First-principles data

1. CrInCs$_{2}$I$_{2}$Cl$_{4}$ (space group I4/mmm): HISS (remark: doubtful: it includes the strain energy of another functional's geometry) ΔE$_{mix}$ vs. Fm$\bar{3}$m Cs$_{2}$InCrCl$_{6}$ and Fm$\bar{3}$m Cs$_{2}$InCrI$_{6}$ 22.52 meV atom⁻¹